Computed values

ωB97X-D3(BJ) gives gaseous BeMe⁺ (singlet, cation of: methylberyllium) a zero-point energy of 0.970 eV, a lowest harmonic wavenumber of 684 cm-1 and a highest harmonic wavenumber of 3146 cm-1.
LAK on r²SCAN geometries gives interstitial H (charge 0; as H on metal; nearest metals Zn at 1.8 Å, Zn at 1.8 Å, Ga at 2.5 Å, Zn at 2.9 Å and Zn at 3.0 Å) in amorphous In-Ga-Zn oxide (In:Ga:Zn = 1:1:2) (remark: not checked against measurements; a learned potential made the glass; the structure isn't a minimum in HSE06; this form is never the stable one in HSE06) a standard deviation of the whole ESR pattern from In, Ga and H hyperfine splittings of 13.8 mT, a standard deviation of the whole ESR pattern from In, Ga and H hyperfine splittings (without the nucleus that adds most) of 2.8 mT and a participation ratio of the spin (as a share of a cell of about 160 atoms) of 0.052.
ωB97M-V/C-PCM//B3LYP-D4 gives H<sub>3</sub>O⁺-assisted Si–O bond scission by HF in the zirconium silicate cluster Si(OH)<sub>3</sub>-OZr(OH)<sub>3</sub> in water (associative mechanism, 3 additional explicit waters, preformed etchant complex at 1 mol/L) (remark: this method missed its lab check; includes the metal's uptake of water; the metal may hold too few waters; forms with a further bridge, which can be much lower, were left out) a Gibbs energy of the product complex relative to the separated reactants (25 °C) of -95.0 kJ/mol.
PBEsol gives tetragonal HfO<sub>2</sub>:Al,V (P42/nmc, 6.25% Al and 6.25% V relative to all cations) (fully relaxed Hf<sub>28</sub>Al<sub>2</sub>V<sub>2</sub>O<sub>64</sub> supercell, one special quasi-random structure) (remark: the same calculation in r2SCAN+rVV10 missed its lab check; the tetragonal cell is distorted, and is tetragonal only on average) a mean static permittivity (at fixed strain) of 33.9, a lowest principal static permittivity (at fixed strain) of 20.5, a middle principal static permittivity (at fixed strain) of 39.1 and a highest principal static permittivity (at fixed strain) of 42.2.